Simulation summary

r²SCAN gives cubic Ir₃Ga₄Ge₃ [Im3̄m, cubic] an E_form of -0.3 eV atom⁻¹.

r²SCAN gives tetragonal Mg₄Ag₃AuSb₄ [I4̄c2, tetragonal] an E_form of -0.3 eV atom⁻¹.

r²SCAN predicts that tetragonal AlMoReO₆ [P4₂nm, tetragonal] has an E_form of -2.3 eV atom⁻¹.

r²SCAN gives cubic Fe₂VSi [Fm3̄m, cubic] an E_form of -0.4 eV atom⁻¹.

GGA-PBEsol predicts that hexagonal SnTaS₂ [P6₃/mmc, hexagonal] has an E_form of -0.9 eV atom⁻¹.

In experiments on MoO3 (orthorhombic MoO3 type, Pnma), the formation enthalpy is -180.3 kcal/mol (298 K). r2SCAN+U gives orthorhombic molybdenum trioxide (MoO₃) [Pna2₁, orthorhombic] an E_form of -1.9 eV atom⁻¹.

r²SCAN gives monoclinic Tl₂BiInS₄ [C2/m, monoclinic] an E_form of -0.6 eV atom⁻¹.

r²SCAN gives monoclinic LaCo₃O₆ [C2/m, monoclinic] an E_form of -2.0 eV atom⁻¹.

r²SCAN predicts that rhombohedral PbBi₆S₄ [R3̄m, rhombohedral] has an E_form of -0.3 eV atom⁻¹.

Experiment gives MnBi (P63/mmc) a formation enthalpy of -20.1 kJ/mol (NiAs type, 298 K). r²SCAN gives low-temperature phase manganese bismuth [P6₃/mmc, hexagonal] an E_form of 0.0 eV atom⁻¹.

r²SCAN gives orthorhombic Li₄Mg₄Pt₂Au₂In₃Al [Cmm2, orthorhombic] an E_form of -0.6 eV atom⁻¹.

r²SCAN predicts that hexagonal ScZr₂ [P6₃/mmc, hexagonal] has an E_form of 0.1 eV atom⁻¹.